{"compound": "TaIr", "space_group": "P4/mmm", "system": "uniaxial [100] strain of +0.5%", "method": "DFT-r2SCAN", "remark": "without LO-TO splitting", "maximum zone-center phonon frequency (no LO-TO splitting) [cm^-1]": 176}
{"compound": "BaTiN2", "space_group": "I-42d", "system": "at 5 GPa", "method": "DFT-PBEsol", "remark": "without LO-TO splitting", "maximum zone-center phonon frequency (no LO-TO splitting) [cm^-1]": 865}
{"compound": "Ir3Co", "space_group": "Pm-3m", "method": "PET-OMat-S (machine-learned potential)", "remark": "without LO-TO splitting", "maximum zone-center phonon frequency (no LO-TO splitting) [cm^-1]": 180}
{"compound": "HfTiCoNi", "space_group": "Amm2", "system": "on the lattice of HfZrCoNi", "method": "SevenNet-0 (machine-learned potential)", "remark": "without LO-TO splitting", "maximum zone-center phonon frequency (no LO-TO splitting) [cm^-1]": 192}
{"compound": "Ag6InSn", "space_group": "P-6m2", "method": "DFT-PBEsol", "remark": "without LO-TO splitting", "maximum zone-center phonon frequency (no LO-TO splitting) [cm^-1]": 167}
{"compound": "CsRb2Na3As2", "space_group": "R-3m", "method": "MACE-MPA-0 (machine-learned potential)", "remark": "without LO-TO splitting", "maximum zone-center phonon frequency (no LO-TO splitting) [cm^-1]": 265}
{"compound": "ZnCd3Zr4Bi4", "space_group": "I4mm", "method": "DFT-PBEsol", "remark": "without LO-TO splitting", "maximum zone-center phonon frequency (no LO-TO splitting) [cm^-1]": 218}
{"compound": "GaAl3N3As", "space_group": "Cm", "system": "at 8 GPa", "method": "DFT-r2SCAN", "remark": "without LO-TO splitting", "maximum zone-center phonon frequency (no LO-TO splitting) [cm^-1]": 684}